BEEF-vdW run on Hf2Ti2Mn3Ir intermetallic (Pmmm), +1.6% (100) biaxial strain finished: theoretical bandgap = 0.00 eV
DFT-LDA run on W4Se5Te3 (P3m1), +2% biaxial strain in the (0001) plane, other dimensions held finished: theoretical bandgap = 0.00 eV
rev-vdW-DF2 run on RbAsH4 (C2) finished: theoretical bandgap = 1.33 eV
HSE06 hybrid DFT run on La3Au2Pb4 (C2/m) finished: theoretical bandgap = 0.00 eV
HSE06 hybrid DFT run on uranium palladium antimonide UPdSb (P6_3/mmc) finished: theoretical bandgap = 0.00 eV [experimental value: band gap 0 eV (CaIn2 type, a metal, no gap)]
M08-SO run on BaLaNiBiO6 (Cm) (remark: doubtful) finished: theoretical bandgap = 2.75 eV
M06-SX run on Ca3STe2 (P-3m1) finished: theoretical bandgap = 2.41 eV
HSE06+D3(BJ) run on C8H6N2S6 (P2_1/c) finished: theoretical bandgap = 1.11 eV
SOGGA run on Hf3ScGe4Sb4 (Amm2) finished: theoretical bandgap = 0.00 eV
PBEsol+D3 run on In2Al2P3Sb (Cm), at the lattice parameters of Ga2Al2P3Sb finished: theoretical bandgap = 0.30 eV
DFT (PBEsol) run on Rb2TaNbO6 (Imm2), on the lattice of K2TaNbO6 finished: theoretical bandgap = 1.87 eV
WC run on niobium palladium silicide NbPdSi (Pnma), under uniaxial strain of -1% in the [100] direction finished: theoretical bandgap = 0.00 eV